DFT results

- ThBr2Cl2 [C2/m, monoclinic]: HSE calculated direct gap Eg^dir 4.84 eV
- Rb4BaSrAg2 [R3m, rhombohedral]: linear response in PBEsol electron-phonon interaction constant λ 0.15
- CsSb2F7 [C2, monoclinic], spin-unpolarized: r²SCAN calculated energy band gap 5.1 eV
- tetragonal Nb5Ge3: r²SCAN ΔHf -0.5 eV per atom
- PdAu2 [I4/mmm, tetragonal]: anisotropic Eliashberg theory in PBEsol Tc (aniso. Eliashberg) 0.0 K
- Zn3WN4 [I-42m, tetragonal]: r²SCAN net spin moment 0.0 μ_B/atom
- LaRhAlSi [Cmcm, orthorhombic]: r²SCAN net spin moment 0.0 μ_B/atom
- Cs2TiOF4 [P4mm, tetragonal]: r²SCAN+rVV10 average volume per atom 21 Å³ per atom
- CaZrN2 [R-3m, rhombohedral]: r²SCAN shear modulus 133.5 GPa, elastic modulus 319 GPa
- Ge3Te2Br2 [R-3m, rhombohedral]: r²SCAN+rVV10 ΔHf -0.2 eV per atom
- alpha-caesium molybdate [Pnma, orthorhombic]: HSE calculated energy band gap 6.2 eV
- ZrNbP [Pnma, orthorhombic]: r²SCAN density 6.97 g/cm^3, E_hull (compound itself excluded from the hull) -107 meV atom⁻¹, atomisation energy per atom 6.37 eV per atom, Fermi-level density of states 0.45 per eV per atom
- layered alpha-lithium aluminum oxide: the Bethe-Salpeter equation for an X-ray absorption spectrum (on r²SCAN's bands) Li K-edge XANES first-peak cross section (BSE) 14.7 Mb
- niobium(V) oxide (Nb2O5) [P41212, tetragonal]: r²SCAN net spin moment 0.0 μ_B/atom
- Y2O2IBr [R3m, rhombohedral]: r²SCAN+rVV10 density 5.22 g/cm^3, E_hull (compound itself excluded from the hull) 55 meV atom⁻¹, atomisation energy per atom 5.99 eV per atom
- Cs2SCl5 [P4/mmm], gap: G0W0, wavelength: 589, thickness: 500: G0W0 from r²SCAN calculated G0W0 band gap to which the spectrum is shifted 2.46 eV
- Ti6In2H [P-3m1]: r²SCAN calculated energy band gap 0.0 eV
- CrPSe3 [C2/m, monoclinic]: r²SCAN+rVV10 average volume per atom 22 Å³ per atom
- Re2Ga [P63/mmc, hexagonal]: r²SCAN density 16.72 g/cm^3, E_hull (compound itself excluded from the hull) -24 meV atom⁻¹, atomisation energy per atom 6.06 eV per atom, Fermi-level density of states 0.49 per eV per atom
- Mg2PtGe [P63/mmc]: r²SCAN net spin moment 0.0 μ_B/atom
- Ni2InSbO6 [R3]: r²SCAN+U CBM effective mass 0.31 m_0
- SrCu2O2 [I41/amd, tetragonal]: r²SCAN density 5.61 g/cm^3, atomisation energy per atom 4.58 eV per atom [measured: density 5.54 g/cm³ (single crystal, X-ray density, X-ray diffraction)]
- Cu2Al3TaS8 [R-3m, rhombohedral]: r²SCAN density 4.31 g/cm^3, E_hull (compound itself excluded from the hull) 26 meV atom⁻¹, atomisation energy per atom 4.61 eV per atom
- NaAlSiS4 [I-4, tetragonal]: r²SCAN density 2.08 g/cm^3, E_hull (compound itself excluded from the hull) 2 meV atom⁻¹, atomisation energy per atom 4.16 eV per atom